crystal & space group & case & theory & remark & result & experiment \\
\hline
B2 CaPd & - & - & hybrid DFT (HSE06) & - & calculated band gap 0.00 eV & - \\
Na$_{2}$YBiO$_{4}$ & P2/m, no. 10 & pressure: 2.5 GPa & r2SCAN+D3(BJ)-ATM & - & min. optical phonon freq. at Γ (imag. as negative) 59.45 cm^-1; direction-averaged optical dielectric constant 4.210; polarization-averaged long-wavelength refractive index 2.052 & - \\
Mg2Ga2S2Se3 & P-3m1 & - & DFT (LDA) & - & min. optical phonon freq. at Γ (imag. as negative) 34.56 cm^-1 & - \\
BeCd$_{4}$Se$_{3}$Te$_{2}$ & Imm2, no. 44 & pressure: 3 GPa & DD-RSH-CAM & - & calculated band gap 1.82 eV & - \\
sodium gallate & I$\bar{4}$2d, no. 122 & under biaxial strain of -3% in the (100) plane, other dimensions fixed & RS-DDH & - & calculated band gap 6.16 eV & - \\
bismuth tantalate & I4$_{1}$/a, no. 88 & - & r2SCAN+D3(BJ)-ATM & - & ε$_{s}$ 35.8 & BiTaO4 (phase not stated): static permittivity 43.5 (ceramic, microwave frequency) \\
MoP2 & Cmc21 & - & HSE12s & - & min. optical phonon freq. at Γ (imag. as negative) 227.2 cm^-1 & - \\
RbKCsRhH$_{6}$ & P3m1, no. 156 & - & DFT (r2SCAN) & without LO-TO splitting & highest-frequency Γ mode without LO–TO splitting 1820 cm^-1 & - \\
SrCu2Ge & R-3m & - & MACE-MPA-0 (machine-learned potential) & - & min. optical phonon freq. at Γ (imag. as negative) 46.53 cm^-1 & - \\
ordered In$_{0.25}$Al$_{0.25}$Ga$_{0.5}$As$_{0.25}$Sb$_{0.75}$ & Pm, no. 6 & - & PET-MAD-S 1.6 (machine-learned potential) & - & G$_{VRH}$ 27.05 GPa; isotropic Young's modulus in the Voigt–Reuss–Hill (VRH) scheme 68.75 GPa; maximum phonon frequency at Γ (simulation cell) 319.8 cm^-1; InAl$_{3}$AsSb$_{3}$–InGa$_{3}$AsSb$_{3}$ mixing energy (Pm endmembers as reference) 2.119 meV/atom; isotropic Poisson ratio (VRH) 0.271; Vickers hardness (empirical model) 4.084 GPa & - \\
WTi$_{3}$N$_{4}$ & P3m1, no. 156 & - & hybrid DFT (HSE06) & - & C$_{33}$ 376.5 GPa; C$_{44}$ 5.21 GPa; isotropic Poisson ratio (VRH) 0.454; polycrystalline P-wave velocity 6.295 km s⁻¹; isotropic aggregate V$_{S}$ 1.826 km s⁻¹; Debye temperature Θ$_{D}$ from the average sound velocity 272.1 K & - \\
Ga$_{4}$AlN$_{2}$Sb$_{3}$ & R3m, no. 160 & - & r2SCAN+SOC & - & cell volume per atom 21.4 Å³/atom & - \\
Hf2VMo2 & R-3m & - & hybrid DFT (HSE06) & - & cell volume per atom 17.3 Å³/atom & - \\
BaAg2SiSe4 & I-42m & +1.5% biaxial strain in the (001) plane & DFT (r2SCAN) & - & strain energy 2.952 meV/atom; direction-averaged in-plane stress σ$_{ip}$ (positive for tension) 1.200 GPa & - \\
ordered CsO$_{4}$I$_{0.5}$Br$_{0.5}$ & I$\bar{4}$m2, no. 119 & (001) in-plane biaxial strain of +0.5% & hybrid DFT (HSE06) & - & calculated band gap 4.64 eV & - \\
TaAgCo$_{4}$ & F$\bar{4}$3m, no. 216 & with the lattice vectors of TaRhCo$_{4}$ & DFT (r2SCAN) & doubtful; without LO-TO splitting & highest-frequency Γ mode without LO–TO splitting 369 cm^-1 & - \\